Calculated properties

At the r2SCAN + one-dimensional multiphonon theory with HSE06 coupling level, the Al(Ti) defect in anatase TiO2 (I41/amd) (N↑ − N↓ equivalent to 2 μB at q = +1 and 1 μB at q = 0) (remark: the same atoms are lower as another defect; one charge would lose its carrier to a band; from an extrapolated curve; other routes probably dominate; such values missed their lab check badly, and real capture can be far faster) shows a direct multiphonon-emission cross section for conduction-band electron capture at 300 K, q = +1 of 5.1e-23 cm². According to DD-r2SCAN + one-dimensional multiphonon theory with HSE06 coupling, the C(Si)–Sb(Si) complex in Si (N↑ − N↓ equivalent to 0 μB at q = +1 and 1 μB at q = 0) (remark: the pair isn't bound at some charges; such values missed their lab check badly, and real capture can be far faster) has a direct NMP hole capture cross section, 300 K, charge state 0 of 2e-16 cm². According to r2SCAN + one-dimensional multiphonon theory with HSE06 coupling, the In(Zn)–V(Zn) complex in zinc oxide (ZnO) (N↑ − N↓ equivalent to 2 μB at q = +1 and 1 μB at q = 0) (remark: one charge would lose its carrier to a band; depends on the cell's size; such values missed their lab check badly, and real capture can be far faster) has a direct NMP hole capture cross section, 300 K, charge state 0 of 2.5e-17 cm². According to HSE06 + one-dimensional multiphonon theory, the Mo(Al) defect in alpha-Al2O3 (R-3c) (N↑ − N↓ equivalent to 1 μB at q = +2 and 2 μB at q = +1) (remark: from an extrapolated curve; depends on where the coupling is taken; such values missed their lab check badly, and real capture can be far faster) has a direct NMP hole capture cross section, 300 K, charge state +1 of 2.8e-21 cm², a direct NMP hole capture cross section, 150 K, charge state +1 of 2.9e-22 cm², a direct NMP hole capture cross section, 450 K, charge state +1 of 1.1e-20 cm², a direct multiphonon hole capture coefficient at 300 K for the defect in charge state +1 of 2.3e-14 cm³/s and an activation energy of the hole capture cross section near 300 K for charge state +1 of 0.09 eV. At the HSE06 + one-dimensional multiphonon theory level, Sb on Ga's site in CuAu-I ordered InGaAs2 (P-4m2) (net spin 0 μB at charge +2 and 1 μB at charge +1) (remark: other routes probably dominate; such values missed their lab check badly, and real capture can be far faster) shows a direct NMP hole capture cross section, 300 K, charge state +1 of 4.6e-19 cm², a direct NMP hole capture cross section, 150 K, charge state +1 of 1.9e-20 cm², a direct NMP hole capture cross section, 450 K, charge state +1 of 1.9e-18 cm², a direct multiphonon hole capture coefficient at 300 K for the defect in charge state +1 of 8.1e-12 cm³/s and an activation energy of the hole capture cross section near 300 K for charge state +1 of 0.10 eV. At the DD-r2SCAN + one-dimensional multiphonon theory with HSE06 coupling level, N on O's site in rutile GeO2 (P42/mnm) (net spin 1 μB at charge 0 and 0 μB at charge -1) (remark: other routes probably dominate; such values missed their lab check badly, and real capture can be far faster) shows a direct NMP hole capture cross section, 300 K, charge state -1 of 9.7e-19 cm². At the r2SCAN + one-dimensional multiphonon theory with HSE06 coupling level, the Mo(In)–V(In) complex in bixbyite In2O3 (In sites: CN = 6 to O, d_avg = 2.19 Å, and CN = 6 to O, d_avg = 2.19 Å, M = 0 μB (q = +2), 1 μB (q = +1), metastable at q = +1) (remark: one charge is never the lowest (negative U); the host also self-traps holes; the repulsion is overstated; such values missed their lab check badly, and real capture can be far faster) shows a direct NMP hole capture cross section, 300 K, charge state +1 of 4e-23 cm². According to HISS + one-dimensional multiphonon theory with HSE06 coupling, the F(N)–S(N) complex in gallium nitride (GaN) (total magnetization (μB): 0 for q = +3, 1 for q = +2, metastable minimum for q = +3) (remark: one charge is never the lowest (negative U); the pair isn't bound at some charges; one vibration describes it poorly; the repulsion is overstated; such values missed their lab check badly, and real capture can be far faster) has a direct NMP hole capture cross section, 300 K, charge state +2 of 3.6e-22 cm². At the DD-r2SCAN + one-dimensional multiphonon theory with HSE06 coupling level, Co on Ti's site in tetragonal SrTiO3 (I4/mcm) (net spin 4 μB at charge -1 and 3 μB at charge -2) (remark: a real capture probably passes through an excited state; depends on the cell's size; may include a distortion of the host itself; from an extrapolated curve; other routes probably dominate; such values missed their lab check badly, and real capture can be far faster) shows a direct NMP hole capture cross section, 300 K, charge state -2 of 1.9e-17 cm². At the DD-r2SCAN + one-dimensional multiphonon theory with HSE06 coupling level, As on N's site in wurtzite AlN (P63mc) (net spin 1 μB at charge +3 and 2 μB at charge +2) (remark: the spin is unsure; one vibration describes it poorly; the repulsion is overstated; such values missed their lab check badly, and real capture can be far faster) shows a direct NMP hole capture cross section, 300 K, charge state +2 of 1.9e-20 cm². According to HISS + one-dimensional multiphonon theory with HSE06 coupling, the C(Si)–Hf(Si) complex in β-Si3N4 (N↑ − N↓ equivalent to 0 μB at q = 0 and 1 μB at q = -1) (remark: depends on where the coupling is taken; such values missed their lab check badly, and real capture can be far faster) has a direct multiphonon-emission cross section for conduction-band electron capture at 300 K, q = 0 of 3.1e-23 cm². At the r2SCAN + one-dimensional multiphonon theory with HSE06 coupling level, the S(O)–Sn(Si) complex in α-quartz SiO2 (N↑ − N↓ equivalent to 1 μB at q = +1 and 0 μB at q = 0) (remark: from an extrapolated curve; depends on where the coupling is taken; such values missed their lab check badly, and real capture can be far faster) shows a direct NMP hole capture cross section, 300 K, charge state 0 of 2.7e-15 cm². At the HSE06 + one-dimensional multiphonon theory level, the C(O) defect in A-La2O3 (N↑ − N↓ equivalent to 2 μB at q = +2 and 1 μB at q = +1) (remark: one charge is never the lowest (negative U); from an extrapolated curve; other routes probably dominate; such values missed their lab check badly, and real capture can be far faster) shows a direct multiphonon-emission cross section for conduction-band electron capture at 300 K, q = +2 of 8.8e-18 cm², a direct multiphonon-emission cross section for conduction-band electron capture at 150 K, q = +2 of 1.2e-18 cm², a direct multiphonon-emission cross section for conduction-band electron capture at 450 K, q = +2 of 5e-17 cm², a direct multiphonon electron capture coefficient at 300 K for the defect in charge state +2 of 1e-10 cm³/s and a local Arrhenius activation energy of the electron-capture cross-section σ_n at about 300 K, trap charge +2 before capture of 0.10 eV. According to r2SCAN + one-dimensional multiphonon theory with HSE06 coupling, the Bi(Ga) defect in gallium arsenide (GaAs) (N↑ − N↓ equivalent to 1 μB at q = +1 and 0 μB at q = 0) (remark: other routes probably dominate; such values missed their lab check badly, and real capture can be far faster) has a direct multiphonon-emission cross section for conduction-band electron capture at 300 K, q = +1 of 4.8e-17 cm². According to HISS + one-dimensional multiphonon theory with HSE06 coupling, the As(Te) defect in cadmium telluride (CdTe) (N↑ − N↓ equivalent to 1 μB at q = 0 and 0 μB at q = -1) (remark: one charge is never the lowest (negative U); from an extrapolated curve; near or past the s-wave limit, so it only shows fast capture; such values missed their lab check badly, and real capture can be far faster) has a direct NMP hole capture cross section, 300 K, charge state -1 of 1.8e-12 cm². According to HSE06 + one-dimensional multiphonon theory, the Ti(Hf)–Li(i) complex in m-HfO2 (N↑ − N↓ equivalent to 1 μB at q = 0 and 2 μB at q = -1) (remark: near or past the s-wave limit, so it only shows fast capture; such values missed their lab check badly, and real capture can be far faster) has a direct multiphonon-emission cross section for conduction-band electron capture at 300 K, q = 0 of 3.6e-14 cm², a direct multiphonon-emission cross section for conduction-band electron capture at 150 K, q = 0 of 5.6e-14 cm², a direct multiphonon-emission cross section for conduction-band electron capture at 450 K, q = 0 of 2.7e-14 cm², a direct multiphonon electron capture coefficient at 300 K for the defect in charge state 0 of 3.4e-07 cm³/s and a local Arrhenius activation energy of the electron-capture cross-section σ_n at about 300 K, trap charge 0 before capture of -0.02 eV. According to HISS + one-dimensional multiphonon theory with HSE06 coupling, the Al(Zn)–V(Ga) complex in monoclinic indium gallium zinc oxide (InGaZnO4) (P2/m) (ordered cations, spin moment of 1 μB in the -1 charge state and 0 μB in the -2 charge state) (remark: one charge is never the lowest (negative U); the same atoms are lower as another defect; from an extrapolated curve; such values missed their lab check badly, and real capture can be far faster) has a direct NMP hole capture cross section, 300 K, charge state -2 of 1.9e-15 cm². At the HISS + one-dimensional multiphonon theory with HSE06 coupling level, N on O's site in HfZrO4 (Pc) (on the O site with 2 Hf + 2 Zr neighbours at a mean 2.19 Å, net spin 1 μB at charge 0 and 0 μB at charge -1, in a metastable form at charge 0) (remark: one charge is never the lowest (negative U); the host also self-traps holes; from an extrapolated curve; depends on where the coupling is taken; such values missed their lab check badly, and real capture can be far faster) shows a direct NMP hole capture cross section, 300 K, charge state -1 of 9.3e-16 cm². According to DD-r2SCAN + one-dimensional multiphonon theory with HSE06 coupling, Mn on Sn's site in rutile SnO2 (P42/mnm) (net spin 4 μB at charge +1 and 3 μB at charge 0) (remark: from an extrapolated curve; near or past the s-wave limit, so it only shows fast capture; such values missed their lab check badly, and real capture can be far faster) has a direct NMP hole capture cross section, 300 K, charge state 0 of 9.8e-14 cm². According to HISS + one-dimensional multiphonon theory with HSE06 coupling, the H(i) defect in gallium phosphide (GaP) (total magnetization (μB): 0 for q = +1, 1 for q = 0, metastable minimum for q = +1) (remark: one charge is never the lowest (negative U); from an extrapolated curve; other routes probably dominate; such values missed their lab check badly, and real capture can be far faster) has a direct multiphonon-emission cross section for conduction-band electron capture at 300 K, q = +1 of 9.3e-18 cm². According to r2SCAN + one-dimensional multiphonon theory with HSE06 coupling, the B(Ge)–S(Ge) complex in Ge (N↑ − N↓ equivalent to 0 μB at q = +1 and 1 μB at q = 0) (remark: such values missed their lab check badly, and real capture can be far faster) has a direct NMP hole capture cross section, 300 K, charge state 0 of 3.1e-15 cm². At the HISS + one-dimensional multiphonon theory with HSE06 coupling level, Ir on Zr's site in monoclinic ZrO2 (P21/c) (net spin 2 μB at charge +1 and 1 μB at charge 0) (remark: the spin is unsure; the host also self-traps holes; from an extrapolated curve; depends on where the coupling is taken; such values missed their lab check badly, and real capture can be far faster) shows a direct NMP hole capture cross section, 300 K, charge state 0 of 3.8e-19 cm². According to HSE06 + one-dimensional multiphonon theory, Ti on B's site in BN (F-43m) (net spin 0 μB at charge +1 and 1 μB at charge 0) (remark: from an extrapolated curve; other routes probably dominate; such values missed their lab check badly, and real capture can be far faster) has a direct multiphonon-emission cross section for conduction-band electron capture at 300 K, q = +1 of 5.8e-23 cm², a direct multiphonon-emission cross section for conduction-band electron capture at 150 K, q = +1 of 1e-22 cm², a direct multiphonon-emission cross section for conduction-band electron capture at 450 K, q = +1 of 5.9e-23 cm², a direct multiphonon electron capture coefficient at 300 K for the defect in charge state +1 of 1.1e-15 cm³/s and a local Arrhenius activation energy of the electron-capture cross-section σ_n at about 300 K, trap charge +1 before capture of -0.01 eV. At the HSE06 + one-dimensional multiphonon theory level, the C(i) defect in 3C-SiC (F-43m) (N↑ − N↓ equivalent to 1 μB at q = +1 and 2 μB at q = 0) (remark: the spin is unsure; from an extrapolated curve; other routes probably dominate; such values missed their lab check badly, and real capture can be far faster) shows a direct NMP hole capture cross section, 300 K, charge state 0 of 2.6e-20 cm², a direct NMP hole capture cross section, 150 K, charge state 0 of 1.9e-20 cm², a direct NMP hole capture cross section, 450 K, charge state 0 of 6e-20 cm², a direct multiphonon hole capture coefficient at 300 K for the defect in charge state 0 of 2.3e-13 cm³/s and an activation energy of the hole capture cross section near 300 K for charge state 0 of 0.04 eV.